AuInSe<sub>2</sub> (C2, no. 5) | r2SCAN+rVV10 | calculated spin-orbit-corrected direct band-gap energy 1.93 eV
BaBPO5 (P3121) | r2SCAN | C<sub>11</sub> 147 GPa | C<sub>12</sub> 59.4 GPa | C<sub>13</sub> 40.4 GPa | C<sub>33</sub> 238 GPa | C<sub>44</sub> 36.5 GPa | C<sub>14</sub> 4.4 GPa
Tl<sub>2</sub>RhNp<sub>3</sub>O<sub>12</sub> (P1, no. 1) | r2SCAN+U | energy above hull (E<sub>hull</sub>) 96 meV/atom | ρ 7.34 g cm⁻³
TaNb<sub>2</sub>Te<sub>6</sub> (C2/m, no. 12) | r2SCAN+rVV10 | K<sub>0</sub> 42 GPa